DFT results

When orthorhombic Al₂Ba₃N₄ [Pnna, orthorhombic] is calculated with HSE06, the calculated electronic band gap is 2.6 eV.
When tetragonal CoMn₈ [I4/mmm, tetragonal] is calculated with r²SCAN, the mass per unit volume is 6.54 g/cm^3, the energy relative to the most stable decomposition products is 34 meV per atom, the cohesive energy E_c is 3.44 eV atom⁻¹ and the density of states at the Fermi level is 0.73 per eV per atom.
In the lab, SnTe (Fm-3m) shows a density of 6.51 g/cm³ (NaCl structure) and a cohesive energy of 568 kJ/mol (heats of formation). When rock-salt tin monotelluride is calculated with r²SCAN+rVV10, the mass per unit volume is 6.46 g/cm^3, the energy relative to the most stable decomposition products is -39 meV per atom and the cohesive energy E_c is 3.27 eV atom⁻¹.
We ran r²SCAN on orthorhombic BeNa₂Se₂ [Ibam, orthorhombic] and found that its mass per unit volume is 3.36 g/cm^3, its energy relative to the most stable decomposition products is -21 meV per atom and its cohesive energy E_c is 3.36 eV atom⁻¹.